Computed values

| Compound | Space group | Case | Functional | Theoretical E_gap [eV] | expt. |
|---|---|---|---|---|---|
| tantalum(V) oxide (Ta2O5) | #12 | at 9 GPa | DFT (r2SCAN) | 2.66 | Ta2O5 (phase not stated) at ambient pressure: band gap 4.2 eV (300 K) |
| C2Hf3Si2V | #156 | - | HISS | 0.00 | - |